Relaxed structures from a DFT study of SiH2Cl adsorbed on Si-terminated MnP-type RhSi(011) (axes b < a < c) precovered with 12.6 Si per nm²

They can include metastable forms and reference structures, such as a clean host or a free molecule. Learned potentials proposed many of the starting structures, and made any amorphous part.

A slab (ClH2Rh48Si69), relaxed in rev-vdW-DF2 with the first 48 atoms held:
120
Lattice="13.2151 0 0 -5.5688 11.9845 0 0 0 25" pbc="T T F"
Si 12.645 1.027 6
Si 5.431 1.414 6
Si 7.949 4.023 6
Si 0.735 4.41 6
Si 3.253 7.019 6
Si 9.255 7.406 6
Si -1.443 10.016 6
Si 4.559 10.403 6
Rh 10.353 0.718 6.726
Rh 1.421 2.201 6.726
Rh 5.657 3.714 6.726
Rh 9.94 5.197 6.726
Rh 0.961 6.71 6.726
Rh 5.244 8.194 6.726
Rh -3.735 9.707 6.726
Rh 0.548 11.19 6.726
Rh 3.475 0.243 6.992
Rh 7.711 1.756 6.992
Rh -1.221 3.239 6.992
Rh 3.015 4.752 6.992
Rh 7.298 6.235 6.992
Rh -1.681 7.748 6.992
Rh 2.602 9.231 6.992
Rh 6.838 10.744 6.992
Si 3.701 2.543 7.718
Si 9.702 2.93 7.718
Si -0.995 5.539 7.718
Si 5.006 5.926 7.718
Si 7.524 8.535 7.718
Si 0.31 8.922 7.718
Si 2.828 11.531 7.718
Si -4.386 11.918 7.718
Si 0.161 2.173 8.795
Si 6.162 2.559 8.795
Si 8.68 5.169 8.795
Si 1.466 5.556 8.795
Si 3.984 8.165 8.795
Si -3.23 8.552 8.795
Si -0.712 11.161 8.795
Si 5.289 11.548 8.795
Rh 6.848 0.35 9.521
Rh 11.084 1.863 9.521
Rh 2.152 3.346 9.521
Rh 6.388 4.859 9.521
Rh -2.544 6.343 9.521
Rh 1.692 7.856 9.521
Rh 5.975 9.339 9.521
Rh -3.004 10.852 9.521
Rh 4.216 1.412 9.774
Rh 8.453 2.933 9.826
Rh -0.472 4.406 9.803
Rh 3.763 5.914 9.816
Rh 8.056 7.4 9.793
Rh -0.947 8.905 9.789
Rh 3.342 10.388 9.767
Rh 7.586 11.928 9.755
Si 9.103 0.704 10.533
Si 1.925 1.104 10.48
Si 10.455 4.091 10.491
Si -0.28 6.714 10.52
Si 5.805 7.051 10.505
Si 8.245 9.712 10.463
Si 1.071 10.066 10.479
Si 4.445 3.684 10.551
Si 4.746 9.383 11.546
Si 5.622 0.409 11.576
Si 11.619 0.803 11.57
Si 0.956 3.398 11.605
Si 9.449 6.377 11.633
Si 2.244 6.767 11.577
Si -2.492 9.702 11.581
Si 6.948 3.825 11.669
Rh 3.289 0.053 12.213
Rh 6.767 10.614 12.221
Rh 7.622 1.563 12.406
Rh -1.36 3.06 12.374
Rh 2.924 4.554 12.445
Rh -1.762 7.547 12.415
Rh 2.487 9.097 12.36
Rh 7.165 6.125 12.456
Rh 8.742 8.563 12.537
Rh -0.229 10.085 12.466
Rh 0.688 1.124 12.623
Rh 9.213 4.071 12.564
Rh 0.284 5.571 12.598
Rh 4.49 7.067 12.551
Rh 4.105 11.553 12.637
Rh 4.98 2.591 12.678
Si 1.717 11.288 13.248
Si 2.667 2.302 13.341
Si -2.038 5.329 13.344
Si 0.561 7.936 13.316
Si 6.396 8.41 13.265
Si -4.156 10.86 13.267
Si 9.986 1.833 13.367
Si 5.224 4.863 13.356
Si -0.508 2.225 14.413
Si 1.916 5.513 14.411
Si 5.612 10.438 14.386
Si 3.073 7.705 14.474
Si -1.908 11.27 14.523
Si 6.568 1.419 14.556
Si 3.269 10.066 14.737
Si 9.031 4.912 14.859
Si 7.616 6.815 14.883
Si -1.996 7.753 14.883
Si 7.389 11.909 14.859
Si 4.194 1.518 15.004
Si -0.189 4.5 14.966
Si 5.2 6.492 15.039
Si 9.062 8.647 15.013
Si -0.328 9.519 15.025
Si 8.579 2.612 15.052
Si 1.404 11.154 15.803
Si -2.114 5.592 15.905
Si -3.935 10.828 15.871
Si 4.138 2.472 17.149
H 4.796 3.813 17.168
Cl 2.139 2.749 17.682
H 4.751 1.584 18.179

A slab (ClH2Rh48Si69), relaxed in rev-vdW-DF2 with the first 48 atoms held:
120
Lattice="13.2151 0 0 -5.5688 11.9845 0 0 0 25" pbc="T T F"
Si 12.645 1.027 6
Si 5.431 1.414 6
Si 7.949 4.023 6
Si 0.735 4.41 6
Si 3.253 7.019 6
Si 9.255 7.406 6
Si -1.443 10.016 6
Si 4.559 10.403 6
Rh 10.353 0.718 6.726
Rh 1.421 2.201 6.726
Rh 5.657 3.714 6.726
Rh 9.94 5.197 6.726
Rh 0.961 6.71 6.726
Rh 5.244 8.194 6.726
Rh -3.735 9.707 6.726
Rh 0.548 11.19 6.726
Rh 3.475 0.243 6.992
Rh 7.711 1.756 6.992
Rh -1.221 3.239 6.992
Rh 3.015 4.752 6.992
Rh 7.298 6.235 6.992
Rh -1.681 7.748 6.992
Rh 2.602 9.231 6.992
Rh 6.838 10.744 6.992
Si 3.701 2.543 7.718
Si 9.702 2.93 7.718
Si -0.995 5.539 7.718
Si 5.006 5.926 7.718
Si 7.524 8.535 7.718
Si 0.31 8.922 7.718
Si 2.828 11.531 7.718
Si -4.386 11.918 7.718
Si 0.161 2.173 8.795
Si 6.162 2.559 8.795
Si 8.68 5.169 8.795
Si 1.466 5.556 8.795
Si 3.984 8.165 8.795
Si -3.23 8.552 8.795
Si -0.712 11.161 8.795
Si 5.289 11.548 8.795
Rh 6.848 0.35 9.521
Rh 11.084 1.863 9.521
Rh 2.152 3.346 9.521
Rh 6.388 4.859 9.521
Rh -2.544 6.343 9.521
Rh 1.692 7.856 9.521
Rh 5.975 9.339 9.521
Rh -3.004 10.852 9.521
Rh 4.217 1.412 9.774
Rh 8.453 2.933 9.826
Rh -0.472 4.406 9.803
Rh 3.763 5.914 9.816
Rh 8.056 7.4 9.793
Rh -0.947 8.905 9.789
Rh 3.342 10.388 9.767
Rh 7.586 11.928 9.755
Si 9.103 0.704 10.533
Si 1.925 1.104 10.48
Si 10.455 4.091 10.491
Si -0.28 6.714 10.52
Si 5.805 7.052 10.505
Si 8.245 9.712 10.463
Si 1.071 10.066 10.479
Si 4.445 3.684 10.551
Si 4.745 9.382 11.546
Si 5.622 0.41 11.576
Si 11.619 0.803 11.57
Si 0.956 3.398 11.605
Si 9.45 6.377 11.633
Si 2.243 6.767 11.576
Si -2.492 9.702 11.58
Si 6.948 3.825 11.669
Rh 3.289 0.053 12.212
Rh 6.767 10.614 12.22
Rh 7.622 1.563 12.407
Rh -1.36 3.059 12.374
Rh 2.925 4.554 12.445
Rh -1.762 7.547 12.415
Rh 2.486 9.097 12.36
Rh 7.165 6.125 12.456
Rh 8.742 8.562 12.537
Rh -0.23 10.085 12.466
Rh 0.688 1.123 12.622
Rh 9.213 4.072 12.565
Rh 0.285 5.571 12.599
Rh 4.49 7.067 12.551
Rh 4.105 11.552 12.637
Rh 4.98 2.591 12.678
Si 1.717 11.288 13.248
Si 2.666 2.301 13.339
Si -2.038 5.329 13.344
Si 0.561 7.936 13.316
Si 6.396 8.41 13.265
Si -4.157 10.86 13.267
Si 9.986 1.833 13.366
Si 5.224 4.863 13.356
Si -0.507 2.225 14.412
Si 1.916 5.513 14.411
Si 5.613 10.439 14.385
Si 3.074 7.705 14.474
Si -1.908 11.267 14.521
Si 6.569 1.417 14.558
Si 3.269 10.066 14.737
Si 9.032 4.911 14.86
Si 7.618 6.813 14.882
Si -1.996 7.752 14.883
Si 7.39 11.909 14.861
Si 4.194 1.515 15.001
Si -0.188 4.5 14.966
Si 5.201 6.493 15.039
Si 9.062 8.646 15.013
Si -0.327 9.518 15.025
Si 8.581 2.61 15.052
Si 1.404 11.153 15.804
Si -2.113 5.591 15.907
Si -3.935 10.826 15.871
Si 4.101 2.467 17.145
H 4.717 3.829 17.164
Cl 2.091 2.68 17.663
H 4.735 1.601 18.181

A slab (ClH2Rh48Si69), relaxed in rev-vdW-DF2 with the first 48 atoms held:
120
Lattice="13.2151 0 0 -5.5688 11.9845 0 0 0 25" pbc="T T F"
Si 12.645 1.027 6
Si 5.431 1.414 6
Si 7.949 4.023 6
Si 0.735 4.41 6
Si 3.253 7.019 6
Si 9.255 7.406 6
Si -1.443 10.016 6
Si 4.559 10.403 6
Rh 10.353 0.718 6.726
Rh 1.421 2.201 6.726
Rh 5.657 3.714 6.726
Rh 9.94 5.197 6.726
Rh 0.961 6.71 6.726
Rh 5.244 8.194 6.726
Rh -3.735 9.707 6.726
Rh 0.548 11.19 6.726
Rh 3.475 0.243 6.992
Rh 7.711 1.756 6.992
Rh -1.221 3.239 6.992
Rh 3.015 4.752 6.992
Rh 7.298 6.235 6.992
Rh -1.681 7.748 6.992
Rh 2.602 9.231 6.992
Rh 6.838 10.744 6.992
Si 3.701 2.543 7.718
Si 9.702 2.93 7.718
Si -0.995 5.539 7.718
Si 5.006 5.926 7.718
Si 7.524 8.535 7.718
Si 0.31 8.922 7.718
Si 2.828 11.531 7.718
Si -4.386 11.918 7.718
Si 0.161 2.173 8.795
Si 6.162 2.559 8.795
Si 8.68 5.169 8.795
Si 1.466 5.556 8.795
Si 3.984 8.165 8.795
Si -3.23 8.552 8.795
Si -0.712 11.161 8.795
Si 5.289 11.548 8.795
Rh 6.848 0.35 9.521
Rh 11.084 1.863 9.521
Rh 2.152 3.346 9.521
Rh 6.388 4.859 9.521
Rh -2.544 6.343 9.521
Rh 1.692 7.856 9.521
Rh 5.975 9.339 9.521
Rh -3.004 10.852 9.521
Rh 4.215 1.411 9.775
Rh 8.453 2.934 9.823
Rh -0.472 4.406 9.802
Rh 3.764 5.914 9.816
Rh 8.056 7.4 9.794
Rh -0.948 8.904 9.788
Rh 3.343 10.388 9.766
Rh 7.586 11.928 9.756
Si 9.104 0.704 10.528
Si 1.925 1.103 10.48
Si 10.454 4.092 10.49
Si -0.28 6.714 10.522
Si 5.806 7.051 10.507
Si 8.244 9.712 10.464
Si 1.071 10.065 10.478
Si 4.446 3.684 10.554
Si 4.745 9.381 11.546
Si 5.618 0.407 11.575
Si 11.617 0.801 11.569
Si 0.956 3.398 11.604
Si 9.448 6.378 11.634
Si 2.243 6.767 11.577
Si -2.491 9.703 11.581
Si 6.946 3.826 11.669
Rh 3.289 0.054 12.221
Rh 6.767 10.614 12.224
Rh 7.621 1.559 12.388
Rh -1.362 3.061 12.366
Rh 2.924 4.554 12.444
Rh -1.762 7.547 12.416
Rh 2.486 9.098 12.36
Rh 7.164 6.127 12.46
Rh 8.743 8.564 12.539
Rh -0.23 10.083 12.463
Rh 0.685 1.123 12.619
Rh 9.211 4.07 12.563
Rh 0.284 5.57 12.602
Rh 4.488 7.067 12.551
Rh 4.104 11.551 12.633
Rh 4.981 2.592 12.687
Si 1.715 11.29 13.245
Si 2.662 2.301 13.34
Si -2.042 5.329 13.341
Si 0.56 7.937 13.317
Si 6.396 8.408 13.267
Si -4.157 10.861 13.266
Si 9.983 1.833 13.363
Si 5.223 4.866 13.36
Si -0.524 2.222 14.407
Si 1.919 5.51 14.413
Si 5.604 10.432 14.385
Si 6.575 1.425 14.543
Si 3.072 7.705 14.476
Si -1.917 11.288 14.538
Si 3.261 10.066 14.736
Si 7.379 11.904 14.844
Si 9.028 4.91 14.86
Si 7.61 6.81 14.892
Si -1.995 7.757 14.883
Si 4.199 1.539 15.005
Si -0.192 4.498 14.96
Si 9.06 8.643 15.015
Si -0.335 9.534 15.022
Si 8.583 2.609 15.053
Si 5.193 6.487 15.05
Si 1.399 11.162 15.802
Si -2.115 5.593 15.901
Si -3.949 10.828 15.866
Si 4.102 2.568 17.126
H 3.003 3.58 17.155
Cl 5.861 3.587 17.6
H 3.876 1.545 18.188

A slab (ClH2Rh48Si69), relaxed in rev-vdW-DF2 with the first 48 atoms held:
120
Lattice="13.2151 0 0 -5.5688 11.9845 0 0 0 25" pbc="T T F"
Si 12.645 1.027 6
Si 5.431 1.414 6
Si 7.949 4.023 6
Si 0.735 4.41 6
Si 3.253 7.019 6
Si 9.255 7.406 6
Si -1.443 10.016 6
Si 4.559 10.403 6
Rh 10.353 0.718 6.726
Rh 1.421 2.201 6.726
Rh 5.657 3.714 6.726
Rh 9.94 5.197 6.726
Rh 0.961 6.71 6.726
Rh 5.244 8.194 6.726
Rh -3.735 9.707 6.726
Rh 0.548 11.19 6.726
Rh 3.475 0.243 6.992
Rh 7.711 1.756 6.992
Rh -1.221 3.239 6.992
Rh 3.015 4.752 6.992
Rh 7.298 6.235 6.992
Rh -1.681 7.748 6.992
Rh 2.602 9.231 6.992
Rh 6.838 10.744 6.992
Si 3.701 2.543 7.718
Si 9.702 2.93 7.718
Si -0.995 5.539 7.718
Si 5.006 5.926 7.718
Si 7.524 8.535 7.718
Si 0.31 8.922 7.718
Si 2.828 11.531 7.718
Si -4.386 11.918 7.718
Si 0.161 2.173 8.795
Si 6.162 2.559 8.795
Si 8.68 5.169 8.795
Si 1.466 5.556 8.795
Si 3.984 8.165 8.795
Si -3.23 8.552 8.795
Si -0.712 11.161 8.795
Si 5.289 11.548 8.795
Rh 6.848 0.35 9.521
Rh 11.084 1.863 9.521
Rh 2.152 3.346 9.521
Rh 6.388 4.859 9.521
Rh -2.544 6.343 9.521
Rh 1.692 7.856 9.521
Rh 5.975 9.339 9.521
Rh -3.004 10.852 9.521
Rh 4.216 1.411 9.775
Rh 8.453 2.934 9.823
Rh -0.472 4.406 9.802
Rh 3.764 5.914 9.816
Rh 8.056 7.4 9.794
Rh -0.948 8.905 9.788
Rh 3.343 10.387 9.766
Rh 7.586 11.928 9.756
Si 9.105 0.704 10.528
Si 1.925 1.103 10.481
Si 10.454 4.092 10.49
Si -0.28 6.714 10.521
Si 5.806 7.051 10.507
Si 8.245 9.712 10.464
Si 1.072 10.065 10.478
Si 4.446 3.684 10.554
Si 4.746 9.381 11.546
Si 5.618 0.407 11.575
Si 11.617 0.801 11.569
Si 0.956 3.398 11.604
Si 9.448 6.378 11.634
Si 2.243 6.767 11.577
Si -2.491 9.703 11.581
Si 6.946 3.826 11.669
Rh 3.289 0.053 12.223
Rh 6.768 10.614 12.225
Rh 7.621 1.558 12.387
Rh -1.362 3.061 12.367
Rh 2.924 4.554 12.444
Rh -1.762 7.548 12.416
Rh 2.486 9.097 12.361
Rh 7.165 6.127 12.46
Rh 8.743 8.564 12.54
Rh -0.23 10.083 12.462
Rh 0.685 1.124 12.619
Rh 9.211 4.07 12.564
Rh 0.284 5.57 12.601
Rh 4.488 7.067 12.552
Rh 4.104 11.551 12.633
Rh 4.981 2.592 12.686
Si 1.715 11.29 13.244
Si 2.662 2.302 13.34
Si -2.042 5.329 13.342
Si 0.56 7.937 13.317
Si 6.396 8.408 13.267
Si -4.157 10.861 13.267
Si 9.983 1.833 13.362
Si 5.223 4.865 13.36
Si -0.522 2.223 14.407
Si 1.917 5.513 14.411
Si 5.603 10.433 14.386
Si 6.576 1.426 14.542
Si 3.074 7.705 14.477
Si -1.919 11.291 14.541
Si 3.261 10.067 14.737
Si 7.378 11.906 14.845
Si 9.029 4.91 14.861
Si 7.612 6.811 14.891
Si -1.994 7.759 14.883
Si 4.201 1.542 15.006
Si -0.191 4.5 14.962
Si 5.195 6.488 15.049
Si 9.061 8.644 15.016
Si -0.336 9.537 15.021
Si 8.584 2.609 15.053
Si 1.399 11.164 15.802
Si -2.115 5.595 15.902
Si -3.95 10.829 15.868
Si 4.098 2.612 17.105
H 3.051 3.678 17.079
Cl 5.89 3.551 17.619
H 3.785 1.623 18.179

A slab (ClH2Rh48Si69), relaxed in rev-vdW-DF2 with the first 48 atoms held:
120
Lattice="13.2151 0 0 -5.5688 11.9845 0 0 0 25" pbc="T T F"
Si 12.645 1.027 6
Si 5.431 1.414 6
Si 7.949 4.023 6
Si 0.735 4.41 6
Si 3.253 7.019 6
Si 9.255 7.406 6
Si -1.443 10.016 6
Si 4.559 10.403 6
Rh 10.353 0.718 6.726
Rh 1.421 2.201 6.726
Rh 5.657 3.714 6.726
Rh 9.94 5.197 6.726
Rh 0.961 6.71 6.726
Rh 5.244 8.194 6.726
Rh -3.735 9.707 6.726
Rh 0.548 11.19 6.726
Rh 3.475 0.243 6.992
Rh 7.711 1.756 6.992
Rh -1.221 3.239 6.992
Rh 3.015 4.752 6.992
Rh 7.298 6.235 6.992
Rh -1.681 7.748 6.992
Rh 2.602 9.231 6.992
Rh 6.838 10.744 6.992
Si 3.701 2.543 7.718
Si 9.702 2.93 7.718
Si -0.995 5.539 7.718
Si 5.006 5.926 7.718
Si 7.524 8.535 7.718
Si 0.31 8.922 7.718
Si 2.828 11.531 7.718
Si -4.386 11.918 7.718
Si 0.161 2.173 8.795
Si 6.162 2.559 8.795
Si 8.68 5.169 8.795
Si 1.466 5.556 8.795
Si 3.984 8.165 8.795
Si -3.23 8.552 8.795
Si -0.712 11.161 8.795
Si 5.289 11.548 8.795
Rh 6.848 0.35 9.521
Rh 11.084 1.863 9.521
Rh 2.152 3.346 9.521
Rh 6.388 4.859 9.521
Rh -2.544 6.343 9.521
Rh 1.692 7.856 9.521
Rh 5.975 9.339 9.521
Rh -3.004 10.852 9.521
Rh 4.215 1.411 9.775
Rh 8.453 2.934 9.823
Rh -0.472 4.406 9.802
Rh 3.764 5.914 9.816
Rh 8.056 7.4 9.794
Rh -0.948 8.905 9.788
Rh 3.343 10.387 9.766
Rh 7.586 11.928 9.756
Si 9.105 0.704 10.528
Si 1.925 1.103 10.481
Si 10.454 4.092 10.49
Si -0.28 6.714 10.521
Si 5.806 7.051 10.507
Si 8.245 9.712 10.464
Si 1.072 10.065 10.478
Si 4.446 3.684 10.554
Si 4.746 9.381 11.546
Si 5.618 0.407 11.575
Si 11.617 0.801 11.569
Si 0.956 3.398 11.604
Si 9.448 6.378 11.634
Si 2.243 6.767 11.577
Si -2.491 9.703 11.581
Si 6.946 3.826 11.669
Rh 3.289 0.053 12.222
Rh 6.767 10.614 12.225
Rh 7.621 1.558 12.387
Rh -1.362 3.061 12.367
Rh 2.924 4.554 12.444
Rh -1.762 7.548 12.416
Rh 2.486 9.097 12.361
Rh 7.164 6.127 12.46
Rh 8.743 8.564 12.54
Rh -0.23 10.083 12.463
Rh 0.685 1.124 12.619
Rh 9.211 4.07 12.564
Rh 0.284 5.57 12.602
Rh 4.488 7.067 12.552
Rh 4.104 11.551 12.633
Rh 4.981 2.592 12.686
Si 1.715 11.29 13.245
Si 2.662 2.302 13.34
Si -2.042 5.329 13.342
Si 0.56 7.937 13.317
Si 6.395 8.408 13.267
Si -4.157 10.861 13.267
Si 9.983 1.833 13.362
Si 5.223 4.866 13.36
Si -0.521 2.223 14.407
Si 1.918 5.513 14.411
Si 5.603 10.433 14.386
Si 6.576 1.426 14.542
Si 3.073 7.705 14.477
Si -1.918 11.29 14.541
Si 3.261 10.067 14.737
Si 7.378 11.906 14.846
Si 9.029 4.91 14.861
Si 7.612 6.811 14.891
Si -1.994 7.758 14.883
Si 4.201 1.541 15.005
Si -0.191 4.5 14.962
Si 5.196 6.488 15.049
Si 9.061 8.644 15.016
Si -0.335 9.536 15.022
Si 8.584 2.609 15.053
Si 1.399 11.164 15.802
Si -2.114 5.594 15.902
Si -3.95 10.829 15.868
Si 4.097 2.603 17.109
H 3.039 3.658 17.092
Cl 5.883 3.559 17.616
H 3.802 1.607 18.181
